Calculated properties

## trigonal C4H8CdF4MoN2O4 (space group P3221, trigonal)
r2SCAN+rVV10 shifted to the HSE06 gap results
onset of direct absorption at 1 per μm: 4.70 eV
theoretical onset above band gap: 0.26 eV
onset of direct absorption at 10 per μm: 5.38 eV
direct absorption at 589 nm: 0.00 per μm
efficiency of an ideal solar cell 0.5 μm thick by direct absorption: 0.0 %

## HfO2 (space group Pca21)
r2SCAN shifted to the HSE06 gap results
onset of direct absorption at 1 per μm: 6.42 eV
theoretical onset above band gap: 0.33 eV
onset of direct absorption at 10 per μm: 6.70 eV
direct absorption at 589 nm: 0.00 per μm
efficiency of an ideal solar cell 0.5 μm thick by direct absorption: 0.0 %

## monoclinic FrNa2Be6(BO3)5 (space group C2, monoclinic)
r2SCAN shifted to the HSE06 gap results
onset of direct absorption at 1 per μm: 6.80 eV
theoretical onset above band gap: 0.70 eV
onset of direct absorption at 10 per μm: 8.23 eV
direct absorption at 589 nm: 0.00 per μm
efficiency of an ideal solar cell 0.5 μm thick by direct absorption: 0.0 %

## rhombohedral KGaAl2Br8 (space group R-3, rhombohedral)
r2SCAN+rVV10 shifted to the HSE06 gap results
onset of direct absorption at 1 per μm: 4.79 eV
theoretical onset above band gap: 0.18 eV
onset of direct absorption at 10 per μm: 4.98 eV
direct absorption at 589 nm: 0.00 per μm
efficiency of an ideal solar cell 0.5 μm thick by direct absorption: 0.0 %

## PbCo2SbO6 (space group R3)
r2SCAN+U shifted to the HSE06 gap results
onset of direct absorption at 1 per μm: 3.63 eV
theoretical onset above band gap: 0.06 eV
onset of direct absorption at 10 per μm: 3.77 eV
direct absorption at 589 nm: 0.00 per μm
efficiency of an ideal solar cell 0.5 μm thick by direct absorption: 0.8 %

## orthorhombic Ba(OH)Br (barium hydroxybromide) (space group Pnma, orthorhombic)
r2SCAN shifted to the HSE06 gap results
onset of direct absorption at 1 per μm: 5.81 eV
theoretical onset above band gap: 0.07 eV
onset of direct absorption at 10 per μm: 6.51 eV
direct absorption at 589 nm: 0.00 per μm
efficiency of an ideal solar cell 0.5 μm thick by direct absorption: 0.0 %

## trigonal FrPbBiCl6 (space group P312, trigonal)
r2SCAN shifted to the HSE06 gap+SOC results
onset of direct absorption at 1 per μm: 3.66 eV
theoretical onset above band gap: 0.11 eV
onset of direct absorption at 10 per μm: 3.83 eV
direct absorption at 589 nm: 0.00 per μm
efficiency of an ideal solar cell 0.5 μm thick by direct absorption: 0.7 %

## monoclinic C14H10ClNO2 (space group Cc, monoclinic)
r2SCAN+rVV10 shifted to the HSE06 gap results
onset of direct absorption at 1 per μm: 3.88 eV
theoretical onset above band gap: 0.04 eV
onset of direct absorption at 10 per μm: 4.82 eV
direct absorption at 589 nm: 0.00 per μm
efficiency of an ideal solar cell 0.5 μm thick by direct absorption: 0.1 %

## trigonal Cs3SrMn2F9 (space group P-3m1, trigonal)
r2SCAN+U shifted to the HSE06 gap results
onset of direct absorption at 1 per μm: 6.83 eV
theoretical onset above band gap: 0.98 eV
onset of direct absorption at 10 per μm: 7.73 eV
direct absorption at 589 nm: 0.00 per μm
efficiency of an ideal solar cell 0.5 μm thick by direct absorption: 0.0 %

## monoclinic Ba3Sr2CaO6 (space group C2/m, monoclinic)
r2SCAN shifted to the HSE06 gap results
onset of direct absorption at 1 per μm: 3.98 eV
theoretical onset above band gap: 0.03 eV
onset of direct absorption at 10 per μm: 4.83 eV
direct absorption at 589 nm: 0.00 per μm
efficiency of an ideal solar cell 0.5 μm thick by direct absorption: 0.0 %

## monoclinic FeAl2Cl8 (space group C2/m, monoclinic)
r2SCAN+U+rVV10 shifted to the HSE06 gap results
onset of direct absorption at 1 per μm: 4.62 eV
theoretical onset above band gap: 0.57 eV
onset of direct absorption at 10 per μm: 5.42 eV
direct absorption at 589 nm: 0.00 per μm
efficiency of an ideal solar cell 0.5 μm thick by direct absorption: 0.0 %

## orthorhombic C5H3N3O5 (space group Pna21, orthorhombic)
r2SCAN+rVV10 shifted to the HSE06 gap results
onset of direct absorption at 1 per μm: 3.52 eV
theoretical onset above band gap: 0.28 eV
onset of direct absorption at 10 per μm: 3.53 eV
direct absorption at 589 nm: 0.00 per μm
efficiency of an ideal solar cell 0.5 μm thick by direct absorption: 1.1 %